Pd-doped Σ5 (210)[001] symmetric tilt grain boundary of bcc Mo (substituting for Mo on the boundary plane, one solute atom per 0.89 nm²) was studied in r2SCAN (remark: this method missed its lab check), where its segregation energy ΔE_seg from a bulk Mo substitutional site (negative if bound) equals -1.00 eV.